First-principles data

crystal  symmetry  functional  remark  ω_max(Γ) [1/cm]
chalcopyrite ZnSnN2  I-42d  DFT (PBEsol)  without LO-TO splitting  640